First-principles data

Task: estimate the optB88-vdW result for a neutral vacant Ge site (Va_Ge) (site 9 of 9) in ordered Ge₀.₇₅Si₀.₂₅ (P3m1, No. 156) (supercell of 36 atoms, under silicon-rich conditions) (remark: doubtful: it includes the strain energy of another functional's geometry).
Answer: formation enthalpy 2.24 eV

Q: What does DFT-PBEsol give for neutral Zr on the Ge site (Zr_Ge) in HfZrGeTiO₈ (I4̄, No. 82) (60 atoms per supercell, pure elements as reference)?
A: The formation enthalpy is -4.32 eV.

Task: estimate the r2SCAN+D4 result for a neutral vacant Te site (Va_Te) in tetradymite-type Sb₂SeTe₂ (35 atoms per supercell, pure elements as reference) (remark: doubtful: it includes the strain energy of another functional's geometry).
Answer: formation enthalpy 1.58 eV

Q: What does TPSS give for a neutral vacant Ge site (Va_Ge) (site 2 of 5) in Ge₅Si₇ (Cm, No. 8) (supercell of 36 atoms, under germanium-rich conditions) (remark: doubtful: it includes the strain energy of another functional's geometry)?
A: The formation enthalpy is 3.33 eV.

Task: estimate the DFT-PBEsol result for a neutral In-on-Al antisite in In2AlP2Sb (Imm2) (30-atom cell, from the pure elements).
Answer: formation enthalpy 0.37 eV

Task: estimate the PET-OMat-S+D3(BJ) (machine-learned potential) result for a neutral vacant Se site (Va_Se) (site 1 of 2) in Cd₆TeS₃Se₂ (Cm, No. 8) (36 atoms per supercell, pure elements as reference).
Answer: formation enthalpy 2.25 eV

Task: estimate the DFT-r2SCAN result for a neutral S interstitial in LaMo6S8 (R-3) (30-atom cell, from the pure elements) (remark: doubtful: it includes the strain energy of another functional's geometry).
Answer: formation enthalpy 1.85 eV

Task: estimate the DFT-PBE result for neutral interstitial N (Nᵢ) in platinum telluride (PtTe) (R3̄m, No. 166) (supercell of 28 atoms, under tellurium-rich conditions) (remark: doubtful: it includes the strain energy of another functional's geometry).
Answer: formation enthalpy 3.30 eV

Task: estimate the PET-OMAD-S (machine-learned potential) result for a neutral Mo vacancy (site 1 of 2) in TiMo3S8 (P-6m2) (36-atom cell, from the pure elements) (remark: doubtful: it includes the strain energy of another functional's geometry).
Answer: formation enthalpy 6.49 eV

Q: What does DFT-PBE give for a neutral vacant S site (Va_S) (site 4 of 4) in ordered Mo₀.₂₅W₀.₇₅S₂ (Imm2, No. 44) (24 atoms per supercell, pure elements as reference) (remark: doubtful: it includes the strain energy of another functional's geometry)?
A: The formation enthalpy is 2.76 eV.

Q: What does MS2 give for a neutral Ta-on-Hf antisite in HfTa2C3 (P-3m1) (48-atom cell, from the pure elements) (remark: doubtful: it includes the strain energy of another functional's geometry)?
A: The formation enthalpy is 0.96 eV.

Task: estimate the DFT-r2SCAN result for neutral Hf on the Zr site (Hf_Zr) in hafnium zirconium selenide (Hf₂ZrSe₆) (P3̄m1, No. 164) (36 atoms per supercell, pure elements as reference) (remark: doubtful: it includes the strain energy of another functional's geometry).
Answer: formation enthalpy 0.03 eV

Q: What does MACE-MPA-0+D3(BJ) (machine-learned potential) give for a neutral vacant Se site (Va_Se) (3-fold site) in CdBe₄SSe₄ (Imm2, No. 44) (30 atoms per supercell, pure elements as reference)?
A: The formation enthalpy is 3.61 eV.

Task: estimate the rSCAN result for a neutral vacant Ga site (Va_Ga) in α-Ga₂O₃ (supercell of 40 atoms, under gallium-rich conditions) (remark: doubtful: it includes the strain energy of another functional's geometry).
Answer: formation enthalpy 9.85 eV

Task: estimate the DFT-PBEsol result for neutral Al on the Ni site (Al_Ni) (12-fold site) in intermetallic Ni₂Al₅ (P6₃/mmc, No. 194) (supercell of 28 atoms, under nickel-rich conditions).
Answer: formation enthalpy 2.69 eV

Q: What does DFT-r2SCAN give for neutral S on the Se site (S_Se) in ordered ZnS₀.₅Se₀.₅ (R3m, No. 160) (28 atoms per supercell, pure elements as reference)?
A: The formation enthalpy is -0.30 eV.